Computed values

wurtzite Al$_{0.75}$Sc$_{0.25}$N doped with 2.08% In on the cation sites, cell and ions relaxed to zero stress, single Al$_{35}$Sc$_{12}$InN$_{48}$ SQS cell | HSE06 on r²SCAN+rVV10 geometries (remark: this method missed its lab check) | calculated bandgap (counting any defect levels): 4.84 eV
scission of the B–O bond in the borosilicate glass model cluster B(OH)F-OSi(OH)$_{3}$ by aqueous OH⁻, associative attack at 1 molar etchant, with 3 more water molecules included explicitly | ωB97M-V/C-PCM//B3LYP-D4 (remark: this method missed its lab check) | activation free energy at 25 °C (largest rise from the reactants or any earlier minimum): 65.0 kJ mol⁻¹ | log10 k (Eyring, per bond, k in s⁻¹, 25 °C, 1 M etchant): 1.4
InGaZnO$_{4}$ in the amorphous state, Ga atom (bonded to 4 O; 3.91 Å from the defect) at interstitial H (charge -1; as H on metal; nearest metals Zn at 1.6 Å, Zn at 1.8 Å, In at 2.7 Å, In at 2.7 Å and Zn at 3.2 Å) | r²SCAN (remark: not checked against measurements; a learned potential made the glass; usually not the lowest form at this charge; includes a lasting rearrangement of the glass; without the cell's charged background, about 0.2 eV higher per unit of positive charge; with the core hole its sign may differ) | initial-state Ga 1s core-level shift (CLS) from the mean Ga binding energy in the defect-free film: -0.23 eV | ΔE$_{B}$(Ga 1s, initial state) with respect to the same site in the defect-free cell: 0.00 eV
LuNiBC (P4/nmm), r2SCAN structure | PBEsol + Boltzmann transport with a constant relaxation time (remark: the same calculation in r2SCAN missed its lab check on Hall coefficients for a constant mean free path; a component's sign depends on the scattering that is assumed) | ordinary Hall coefficient R$_{0}$ at 295 K in a weak field parallel to a (negative for electron-like carriers): -5.75 ×10⁻¹⁰ m³/C | low-field ordinary Hall coeff. (295 K, B ∥ c, n-type negative): -1.22 ×10⁻¹⁰ m³/C | low-field ordinary Hall constant at 295 K, averaged over field directions (positive if hole-like): -4.24 ×10⁻¹⁰ m³/C